Computed values

tetragonal ZnLa4Mg [No. 123], neutral missing magnesium atom, 24-atom simulation cell, with respect to the elemental phases
functional: HSE06
remark: doubtful: it includes the strain energy of another functional's geometry
defect formation enthalpy ΔHf: 1.13 eV

orthorhombic HfSr2Te4 [No. 55]
functional: MVS
theoretical band gap: 1.06 eV